DFT results

Formula; Symmetry; System; Functional; Remark; Calculated band-gap energy [eV]
Ga4AlB3P8; #25; -; r2SCAN+D4; -; 0.65
AgF; -; sheet, +1% biaxial strain in its plane; AM05; doubtful: the gap is so narrow that the bands may be crossed or inverted; 0.06